Computed values

When PdICl (space group Pc) is calculated with r2SCAN+rVV10, the volumetric mass density is 5.54 g cm⁻³ and the cohesive energy E_c is 2.87 eV/atom. We ran r2SCAN+U+rVV10 on monoclinic ferrous fluoride (space group P2/m) and found that its volumetric mass density is 4.30 g cm⁻³. Experimentally, FeF2 (rutile, P42/mnm) has a density of 4.28 g/cm³. When CrI2 (space group Pmmn) is calculated with PBE, the volumetric mass density is 4.27 g cm⁻³, the E_hull (compound itself excluded from the hull) is 92 meV/atom and the cohesive energy E_c is 2.54 eV/atom. Experimentally, CrI2 (phase not stated) has a density of 5.1 g/cm³ (298 K) and a cohesive energy of 2.65 eV per atom (heats of formation). When rhombohedral La2PBr2 (space group R-3m) is calculated with r2SCAN+rVV10, the volumetric mass density is 4.96 g cm⁻³, the E_hull (compound itself excluded from the hull) is -29 meV/atom, the cohesive energy E_c is 5.07 eV/atom and the DOS at the Fermi level is 0.33 per eV per atom. When orthorhombic ordered W0.5Mo0.5Cl3 (space group F222) is calculated with r2SCAN+U+rVV10, the volumetric mass density is 4.23 g cm⁻³ and the E_hull (compound itself excluded from the hull) is 0 meV/atom. We ran r2SCAN on Cr5ReB3 (space group Ima2) and found that its volumetric mass density is 9.13 g cm⁻³, its E_hull (compound itself excluded from the hull) is 44 meV/atom, its cohesive energy E_c is 5.08 eV/atom and its DOS at the Fermi level is 0.70 per eV per atom. We ran r2SCAN on CsCdP (space group P63/mmc) and found that its volumetric mass density is 4.66 g cm⁻³ and its cohesive energy E_c is 2.17 eV/atom. When rhombohedral Ta3C2N (space group R-3m) is calculated with r2SCAN, the volumetric mass density is 14.72 g cm⁻³, the E_hull (compound itself excluded from the hull) is 42 meV/atom, the cohesive energy E_c is 8.18 eV/atom and the DOS at the Fermi level is 0.27 per eV per atom. We ran r2SCAN on NaFe2Pd3 (space group P6/mmm) and found that its volumetric mass density is 7.31 g cm⁻³, its E_hull (compound itself excluded from the hull) is 181 meV/atom, its cohesive energy E_c is 3.73 eV/atom and its DOS at the Fermi level is 0.55 per eV per atom. We ran r2SCAN on cubic CaLu2O4 (calcium lutetium oxide) (space group Fd-3m) and found that its volumetric mass density is 7.20 g cm⁻³, its E_hull (compound itself excluded from the hull) is 36 meV/atom and its cohesive energy E_c is 6.80 eV/atom. In the lab, CaLu2O4 (CaFe2O4 type, Pnma) shows a density of 8.09 g/cm³ (single crystal, X-ray diffraction). We ran HSE06+D3 on trigonal LaIrI (lanthanum iridium iodide) (space group P-3m1) and found that its volumetric mass density is 8.42 g cm⁻³. When tetragonal Cs5GdS4 (cesium gadolinium sulfide) (space group P-42m) is calculated with PBE, the volumetric mass density is 2.81 g cm⁻³, the E_hull (compound itself excluded from the hull) is 131 meV/atom and the cohesive energy E_c is 3.17 eV/atom. We ran r2SCAN on tetragonal Na5GaO4 (sodium gallium oxide) (space group P-4m2) and found that its volumetric mass density is 2.93 g cm⁻³ and its cohesive energy E_c is 3.61 eV/atom. In the lab, Na5GaO4 (orthorhombic, Pbca) shows a density of 3.04 g/cm³. When tetragonal CaAgN (calcium silver nitride) (space group I4/mmm) is calculated with r2SCAN+rVV10, the volumetric mass density is 4.94 g cm⁻³, the E_hull (compound itself excluded from the hull) is 120 meV/atom, the cohesive energy E_c is 3.88 eV/atom and the DOS at the Fermi level is 0.03 per eV per atom. We ran PBE on NaFe(CN)3 (space group R-3m) and found that its volumetric mass density is 2.11 g cm⁻³, its E_hull (compound itself excluded from the hull) is 167 meV/atom and its cohesive energy E_c is 5.68 eV/atom. Measurements on NaFe(CN)3 (phase not stated) find a density of 2.22 g/cm³ (theoretical (crystallographic) density). We ran r2SCAN+rVV10 on tetragonal rubidium tellurate (space group I4/mmm) and found that its volumetric mass density is 5.43 g cm⁻³, its E_hull (compound itself excluded from the hull) is 7 meV/atom and its cohesive energy E_c is 3.79 eV/atom.